Crystal & System & Method & Remark & Result \\
\hline
a-Mg$_{70}$Zn$_{27}$Ag$_{3}$ (at.%) & - & DFT (r2SCAN) & a learned potential made the glass & harmonic heat capacity (100 K) 0.419 J/(g K); harmonic heat capacity (150 K) 0.526 J/(g K); harmonic heat capacity (200 K) 0.577 J/(g K); harmonic heat capacity (250 K) 0.604 J/(g K); harmonic heat capacity (300 K) 0.620 J/(g K); harmonic heat capacity (400 K) 0.636 J/(g K) \\
an amorphous solid of 50.0% Na2O, 50.0% B2O3 by moles & - & r2SCAN+rVV10 & a learned potential made the glass & harmonic heat capacity (100 K) 0.480 J/(g K); harmonic heat capacity (150 K) 0.663 J/(g K); harmonic heat capacity (200 K) 0.797 J/(g K); harmonic heat capacity (250 K) 0.902 J/(g K); harmonic heat capacity (300 K) 0.988 J/(g K); harmonic heat capacity (400 K) 1.12 J/(g K) \\
melt-quenched amorphous O$_{66.67}$Hf$_{16.67}$Si$_{16.67}$ & substitutional iron impurity at the silicon site (FeSi), mean over sites & hybrid DFT (HSE06) & this method missed its lab check; a learned potential made the glass & vertical level above valence band (charge -1 to -2) 5.62 eV; vertical level below conduction band (charge -1 to -2) 0.32 eV; vertical level above valence band (charge -2 to -1) 2.63 eV; vertical level below conduction band (charge -2 to -1) 3.31 eV; vertical level above valence band (charge -3 to -2) 4.22 eV; vertical level below conduction band (charge -3 to -2) 1.74 eV \\
amorphous Si58B23P19 oxide & - & r2SCAN+rVV10 & a learned potential made the glass & harmonic heat capacity (500 K) 1.00 J/(g K); harmonic heat capacity (600 K) 1.08 J/(g K) \\
melt-quenched amorphous Ge$_{29}$As$_{34}$S$_{37}$ (at.%) & - & r2SCAN+rVV10 & a learned potential made the glass & harmonic heat capacity (500 K) 0.413 J/(g K); harmonic heat capacity (600 K) 0.417 J/(g K) \\
a-Co$_{70}$Si$_{13}$B$_{12}$P$_{5}$ (at.%) & - & DFT (r2SCAN) & a learned potential made the glass & harmonic heat capacity (500 K) 0.495 J/(g K); harmonic heat capacity (600 K) 0.503 J/(g K) \\
a-Mo$_{61}$Ti$_{26}$Al$_{13}$ (at.%) & - & DFT (r2SCAN) & a learned potential made the glass; some cells are partly ordered; this method failed its lab check & total thermal conductivity at 300 K 6.08 W/(m K); electronic thermal conductivity at 300 K 5.38 W/(m K); vibrational thermal conductivity at 300 K 0.69 W/(m K) \\
amorphous Bi54La26Hf20 oxide & - & r2SCAN+rVV10 & a learned potential made the glass & harmonic heat capacity (100 K) 0.135 J/(g K); harmonic heat capacity (150 K) 0.182 J/(g K); harmonic heat capacity (200 K) 0.216 J/(g K); harmonic heat capacity (250 K) 0.240 J/(g K); harmonic heat capacity (300 K) 0.256 J/(g K); harmonic heat capacity (400 K) 0.276 J/(g K) \\